Computed values

Calculations on α-AuSe (C2/m, #12) with r2SCAN+rVV10 yield an Au 5d partial density of states at the Fermi level per eV per Au atom of 0.044 and a Se 4p partial density of states at the Fermi level per eV per Se atom of 0.14. With HSE06, we obtain for C$_{15}$H$_{14}$N$_2$ (Fdd2, #43) a calculated E$_{gap}$ of 2.94 eV.